Simulation summary

According to r2SCAN meta-GGA, a Ga atom (neighbours O at 1.82, 1.84 and 1.90 Å; nearest metal In at 3.11 Å; 1.85 Å from the defect) with the most spin in its sphere at an O vacancy (charge +1; the missing O was bonded to 2 In and 1 Ga; nearest metals Ga at 1.9 Å, In at 2.1 Å, In at 3.0 Å, Ga at 3.7 Å and Ga at 3.7 Å) in a-InGaZnO4 (remark: a learned potential made the glass; it may ionize in a larger cell; this form is never the stable one in HSE06) has a Ns↑ − Ns↓ in the atom's PAW sphere of 0.103 electrons, a p component of the local spin magnetization in the PAW sphere of 0.088 electrons and an atomic d spin population ρd within the PAW radius of 0.006 electrons.